Computed values

| Formula | Case | Method | Remark | Result |
|---|---|---|---|---|
| wurtzite AlN co-doped with Zn (33.3% of cation sites) and Ta (16.7% of cation sites) | stress-free, one quasi-random Al24Zn16Ta8N48 cell | r²SCAN+rVV10 | - | cell volume per cation 22.79 Å³; lattice constant ratio (c/a) 1.567; ū (cell-averaged internal parameter) 0.3882 |
| layered hexagonal (held flat) Al0.75Sc0.25N with Y on 16.7% of the cation sites | clamped to the wurtzite phase's (0001) plane at +1% biaxial strain, one quasi-random Al28Sc12Y8N48 cell | r²SCAN+rVV10 | - | cell volume per cation 22.83 Å³; lattice constant ratio (c/a) 1.360; half the trace of the in-plane stress tensor (tensile positive) -14.7 GPa |
| polar orthorhombic (Pca21) ZrO2 with In on 3.12% of the cation sites and Ta on 3.12% of the cation sites | stress-free, one quasi-random Zr30InTaO64 cell, uniform polarization reversal with oxygen crossing the cation planes, through Pbcm | r²SCAN+rVV10 | - | VTS per cation 33.00 Å³; calculated band gap (at the transition state) 4.28 eV |
| gadolinium-doped tetragonal ZrO2 (space group P42/nmc) with Gd on 6.25% of its cation sites and compensating vacancies on 1.56% of its O sites | clamped to the polar phase's (001) plane at +2% biaxial strain, in its own lowest orientation, one quasi-random Zr30Gd2O63 cell | r²SCAN+rVV10 | the tetragonal cell is distorted, and is tetragonal only on average | cell volume per cation 35.55 Å³; half the trace of the in-plane stress tensor (tensile positive) 4.2 GPa |
| P42/nmc-phase ZrO2 with 3.12% La and 3.12% Ga cation substitution, compensated by vacancies on 1.56% of the O sites | stress-free, one quasi-random Zr30LaGaO63 cell | r²SCAN+rVV10 | - | cell volume per cation 33.78 Å³ |
| polar orthorhombic (Pca21) HfO2 with Gd on 6.25% of the cation sites and compensating vacancies on 1.56% of the O sites | stress-free, one quasi-random Hf30Gd2O63 cell, lowest unconstrained path found for polarization reversal in 32 formula units | r²SCAN+rVV10 | 4f levels left out | VTS per cation 33.24 Å³; calculated band gap (at the transition state) 3.94 eV |
| polar orthorhombic (Pca21) ZrO2 with Ce on 6.25% of the cation sites | clamped to the polar phase's (001) plane at -2% biaxial strain, in its own lowest orientation, one quasi-random Zr30Ce2O64 cell | r²SCAN+rVV10 | - | cell volume per cation 34.30 Å³; half the trace of the in-plane stress tensor (tensile positive) -1.0 GPa |
| noncentrosymmetric orthorhombic Pca2₁ polymorph of Hf0.5Zr0.5O2 | (101) film at 0% biaxial strain, one quasi-random Hf16Zr16O64 cell | r²SCAN+rVV10 | - | cell volume per cation 33.49 Å³; ⟨δ_polar⟩ of the anions from fluorite sites 0.288 angstrom; half the trace of the in-plane stress tensor (tensile positive) 0.0 GPa |
| Ga,Ta-codoped polar orthorhombic Hf0.5Zr0.5O2 (Pca2₁) with 3.12% Ga and 3.12% Ta on the cation sites | stress-free, one quasi-random Hf15Zr15GaTaO64 cell | r²SCAN+rVV10 | - | cell volume per cation 33.34 Å³; ⟨δ_polar⟩ of the anions from fluorite sites 0.277 angstrom |
| lithium-doped tetragonal ZrO2 (space group P42/nmc) with Li on 6.25% of its cation sites and compensating vacancies on 4.69% of its O sites | stress-free, one quasi-random Zr30Li2O61 cell | r²SCAN+rVV10 | - | cell volume per cation 33.34 Å³ |
| polar orthorhombic (Pca21) Hf0.5Zr0.5O2 with Fe on 6.25% of the cation sites and compensating vacancies on 1.56% of the O sites | stress-free, one quasi-random Hf15Zr15Fe2O63 cell, uniform polarization reversal with oxygen crossing the cation planes, through Pbcm | r²SCAN+rVV10 | - | VTS per cation 32.69 Å³; calculated band gap (at the transition state) 1.78 eV |
| polar orthorhombic (Pca21) Hf0.5Zr0.5O2 with Ce on 6.25% of the cation sites | (001) film at +2% biaxial strain, one quasi-random Hf15Zr15Ce2O64 cell, uniform polarization reversal through the tetragonal structure | r²SCAN+rVV10 | the tetragonal structure is no minimum here, so the path may pass by others | VTS per cation 35.02 Å³; calculated band gap (at the transition state) 2.59 eV |
| Nd-substituted GaN in the zinc blende structure, with a Nd cation site fraction of 33.3% | stress-free, one quasi-random Ga32Nd16N48 cell | r²SCAN+rVV10 | - | cell volume per cation 27.55 Å³ |
| wurtzite AlN with In on 8.33% of the cation sites and Y on 8.33% of the cation sites | stress-free, one quasi-random Al40In4Y4N48 cell | r²SCAN+rVV10 | - | cell volume per cation 22.53 Å³; lattice constant ratio (c/a) 1.592; ū (cell-averaged internal parameter) 0.3834 |
| wurtzite GaN co-doped with Mg (4.17% of cation sites) and Si (4.17% of cation sites) | stress-free, one quasi-random Ga44Mg2Si2N48 cell | r²SCAN+rVV10 | - | cell volume per cation 22.51 Å³; lattice constant ratio (c/a) 1.628; ū (cell-averaged internal parameter) 0.3769 |
| polar orthorhombic (Pca21) ZrO2 with Ca on 3.12% of the cation sites and compensating vacancies on 1.56% of the O sites | (001) film at -1% biaxial strain, one quasi-random Zr31CaO63 cell | r²SCAN+rVV10 | - | cell volume per cation 33.61 Å³; ⟨δ_polar⟩ of the anions from fluorite sites 0.283 angstrom; half the trace of the in-plane stress tensor (tensile positive) -4.6 GPa |
| wurtzite GaN with Mg on 8.33% of the cation sites and Ti on 8.33% of the cation sites | stress-free, one quasi-random Ga40Mg4Ti4N48 cell, uniform polarization reversal through the layered hexagonal structure | r²SCAN+rVV10 | - | VTS per cation 22.23 Å³; transition-state c/a ratio 1.380; calculated band gap (at the transition state) 1.81 eV |
| wurtzite AlN with In on 8.33% of the cation sites | (0001) film at +3% biaxial strain, one quasi-random Al44In4N48 cell, uniform polarization reversal through the layered hexagonal structure | r²SCAN+rVV10 | - | VTS per cation 19.72 Å³; transition-state c/a ratio 1.348; calculated band gap (at the transition state) 3.35 eV |
| polar orthorhombic (Pca21) HfO2 with Ce on 6.25% of the cation sites | (111) film at -2% biaxial strain, one quasi-random Hf30Ce2O64 cell, uniform polarization reversal with oxygen crossing the cation planes, through Pbcm | r²SCAN+rVV10 | - | VTS per cation 32.30 Å³; calculated band gap (at the transition state) 2.36 eV |
| wurtzite GaN alloyed with B at 16.7% of the cation sites | (0001) film at +2% biaxial strain, one quasi-random Ga40B8N48 cell | r²SCAN+rVV10 | - | cell volume per cation 21.11 Å³; lattice constant ratio (c/a) 1.588; ū (cell-averaged internal parameter) 0.3782; half the trace of the in-plane stress tensor (tensile positive) 6.6 GPa |
| polar orthorhombic (space group No. 29) HfO2 with Sn on 6.25% of cation sites and uncompensated V_O on 1.56% of the O sublattice | stress-free, one quasi-random Hf30Sn2O63 cell, uniform polarization reversal with oxygen crossing the cation planes, through Pbcm | r²SCAN+rVV10 | - | VTS per cation 32.38 Å³; calculated band gap (at the transition state) 3.20 eV |
| layered hexagonal phase of AlN with an indium cation fraction of 33.3%, constrained to stay flat | clamped to the wurtzite phase's (0001) plane at -1% biaxial strain, one quasi-random Al32In16N48 cell | r²SCAN+rVV10 | - | cell volume per cation 22.58 Å³; lattice constant ratio (c/a) 1.577; half the trace of the in-plane stress tensor (tensile positive) -28.2 GPa |
| magnesium-doped tetragonal Hf0.5Zr0.5O2 (space group P42/nmc) with Mg on 9.38% of its cation sites and compensating vacancies on 4.69% of its O sites | stress-free, one quasi-random Zr15Hf14Mg3O61 cell | r²SCAN+rVV10 | - | cell volume per cation 32.72 Å³ |
| wurtzite Al0.75Sc0.25N alloyed with Ga at 16.7% of the cation sites | (0001) film at -3% biaxial strain, one quasi-random Al28Sc12Ga8N48 cell, uniform polarization reversal through the layered hexagonal structure | r²SCAN+rVV10 | - | VTS per cation 20.52 Å³; transition-state c/a ratio 1.544; calculated band gap (at the transition state) 2.66 eV |